Calculated properties

With PET-OMAD-S (machine-learned potential), we obtain for CaZrIr4 (Pmma, orthorhombic) (superlattice period 2 + 2) a volume per atom of 17.0 A^3/atom.